- Hf2Si2PI [P4mm]: DFT-PBE lattice parameter a 3.583 Å, lattice parameter c 9.365 Å, ρ 7.888 g/cc, mean nearest-neighbor separation 2.685 Å
- monoclinic WHfO$_4$ [Pc], -0.5% biaxial strain in the (001) plane: DFT-PBE lattice parameter a 5.036 Å, b lattice parameter 5.044 Å, lattice parameter c 5.356 Å, ρ 10.64 g/cc, mean nearest-neighbor separation 2.055 Å, minimum distance from W to its nearest neighbors 1.998 Å
- orthorhombic Ga$_4$NAs$_3$ [Cmmm], at 4 GPa: DFT-PBE lattice parameter a 7.481 Å, b lattice parameter 10.14 Å, lattice parameter c 3.473 Å, ρ 6.526 g/cc, mean nearest-neighbor separation 2.423 Å, minimum distance from Ga to its nearest neighbors 2.273 Å
- TaSbO5 [I4mm], at 6 GPa: DFT-PBE lattice parameter a 5.293 Å, lattice parameter c 8.947 Å, ρ 5.071 g/cc, mean nearest-neighbor separation 1.881 Å, minimum distance from Ta to its nearest neighbors 1.836 Å, longest Ta bond length in the first coordination shell 1.917 Å
- CoC$_2$N$_2$S$_2$, sheet, +6% uniaxial strain in its plane, at right angles to a shortest lattice vector: DFT-PBE lattice parameter a 3.613 Å, b lattice parameter 10.88 Å, mean nearest-neighbor separation 1.425 Å, vertical distance between the top and bottom atoms 2.804 Å, minimum distance from N to its nearest neighbors 1.182 Å, longest N bond length in the first coordination shell 1.182 Å
- rhombohedral FeCdOS [R3m], -1% uniaxial strain along [0001]: DFT-PBEsol lattice parameter a 3.299 Å, lattice parameter c 17.74 Å, ρ 6.446 g/cc, mean nearest-neighbor separation 2.302 Å, minimum distance from Fe to its nearest neighbors 2.241 Å, longest Fe bond length in the first coordination shell 2.368 Å
- Sc2TeSe [P3m1], +1.6% biaxial strain in the (0001) plane: PBE+D3(BJ) lattice parameter a 3.906 Å, lattice parameter c 22.07 Å, ρ 5.065 g/cc, mean nearest-neighbor separation 2.779 Å, minimum distance from Se to its nearest neighbors 2.619 Å, longest Se bond length in the first coordination shell 2.834 Å
- rhombohedral Co$_3$TaLi$_4$O$_8$ [R-3m], -1.5% uniaxial strain along [0001]: DFT-PBEsol lattice parameter a 5.841 Å, lattice parameter c 14.45 Å, ρ 5.991 g/cc, mean nearest-neighbor separation 2.021 Å, minimum distance from Li to its nearest neighbors 2.060 Å, longest Li bond length in the first coordination shell 2.152 Å